## tin germanide (SnGe₂) (space group P3̄m1)
PBEsol results
average DOS within approximately ±0.2 eV of the Fermi level: 0.057 states/eV per atom

## Cu₂Sb₂Se₅ (space group P3̄m1), two-dimensional structure, layer count 2
PBE+D3(BJ) results
average DOS within approximately ±0.2 eV of the Fermi level: 0.600 states/eV per atom

## HfNi2Si2 (space group I4/mmm), (100) surface, 3.7 Å film
PBEsol results
average DOS within approximately ±0.2 eV of the Fermi level: 0.602 states/eV per atom

## L21 Ni₂MnSn, (110) surface plane, film 8.4 angstroms in thickness
PBEsol results
average DOS within approximately ±0.2 eV of the Fermi level: 0.626 states/eV per atom
degree of spin polarisation around EF: -30.77 %
maximum site-projected spin moment: 3.677 Bohr magnetons

## tin germanide (SnGe₃) (space group R3m)
PBE results
average DOS within approximately ±0.2 eV of the Fermi level: 0.061 states/eV per atom

## auricupride (AuCu₃), (111) surface plane, film 6.5 angstroms in thickness
PBEsol results
remark: doubtful: the k-mesh, or the interpolation on it, may be too coarse
average DOS within approximately ±0.2 eV of the Fermi level: 0.509 states/eV per atom

## titanium platinum silicide (TiPtSi₂) (space group Pmn2₁)
PBEsol results
average DOS within approximately ±0.2 eV of the Fermi level: 0.428 states/eV per atom

## HfZrSe₃Te (space group P2₁/m), two-dimensional structure, layer count 2
optB88-vdW results
remark: doubtful
average DOS within approximately ±0.2 eV of the Fermi level: 0.110 states/eV per atom

## mercury tin selenide (HgSnSe₃) (space group P3m1), two-dimensional structure, 1 layer thick
LDA results
average DOS within approximately ±0.2 eV of the Fermi level: 0.371 states/eV per atom

## hexagonal Laves phase NbFe₂, (101̄0) surface plane, film 4.1 angstroms in thickness
PBEsol results
average DOS within approximately ±0.2 eV of the Fermi level: 1.457 states/eV per atom
degree of spin polarisation around EF: -26.31 %
maximum site-projected spin moment: 2.235 Bohr magnetons

## cobalt nickel germanide (CoNiGe₂) (space group Pmc2₁), (010) surface plane, film 11.7 angstroms in thickness
LDA results
average DOS within approximately ±0.2 eV of the Fermi level: 0.387 states/eV per atom

## V₂Mn intermetallic (space group P3̄m1), (0001) surface plane, film 5.2 angstroms in thickness
PBE results
remark: doubtful
average DOS within approximately ±0.2 eV of the Fermi level: 1.308 states/eV per atom

## titanium tin selenide (TiSn₂Se₆) (space group C2/m), two-dimensional structure, 1 layer thick
LDA results
average DOS within approximately ±0.2 eV of the Fermi level: 0.279 states/eV per atom

## molybdenum phosphide (MoP) (space group P6̄m2)
PBEsol results
average DOS within approximately ±0.2 eV of the Fermi level: 0.405 states/eV per atom
mean Fermi velocity ⟨vF⟩: 6.040 10⁵ m/s

## zirconium titanium nitride (ZrTi₂N₃) (space group Immm), (001) surface plane, film 18.4 angstroms in thickness
PBEsol results
average DOS within approximately ±0.2 eV of the Fermi level: 0.419 states/eV per atom

## AuAg intermetallic (space group Pmmn), (010) surface plane, film 6.1 angstroms in thickness
PBE results
average DOS within approximately ±0.2 eV of the Fermi level: 0.351 states/eV per atom

## TiPdAlAs (space group Pmn21), (100) surface, 5.4 Å film
LDA results
remark: doubtful
average DOS within approximately ±0.2 eV of the Fermi level: 0.397 states/eV per atom

## SbP₂ (space group P2₁/m)
PBE+D3(BJ) results
average DOS within approximately ±0.2 eV of the Fermi level: 0.381 states/eV per atom

## PtNiGeSi (space group P2₁/m), (010) surface plane, film 3.6 angstroms in thickness
PBE results
average DOS within approximately ±0.2 eV of the Fermi level: 0.366 states/eV per atom

## β-BaZn₂As₂ (space group I4/mmm)
AM05 results
remark: doubtful
average DOS within approximately ±0.2 eV of the Fermi level: 0.048 states/eV per atom

## nickel monosilicide (NiSi), (100) thin film, approximately 8 Å thick
LDA results
remark: doubtful
average DOS within approximately ±0.2 eV of the Fermi level: 0.543 states/eV per atom

## lanthanum cobalt germanide (LaCo₂Ge) (space group R3̄m), (112̄0) surface plane, film 6.1 angstroms in thickness
LDA results
average DOS within approximately ±0.2 eV of the Fermi level: 0.821 states/eV per atom

## rock-salt lanthanum antimonide (space group Fm3̄m), (110) surface plane, film 6.8 angstroms in thickness
PBE results
average DOS within approximately ±0.2 eV of the Fermi level: 0.544 states/eV per atom

## tantalum niobium carbide (TaNbC₂) (space group P4/mmm), (110) surface plane, film 6.7 angstroms in thickness
PBEsol results
average DOS within approximately ±0.2 eV of the Fermi level: 0.395 states/eV per atom